First-principles data

Q: What does r2SCAN+rVV10 shifted to the HSE06 gap give for Cs2GaBr5 [I4mm]?
A: The refractive index at long wavelengths is 1.76, the electronic permittivity is 3.11, the refractive index at 589 nm is 1.80, the birefringence at long wavelengths is 0.051, the birefringence at 589 nm is 0.061 and the Abbe number is 27.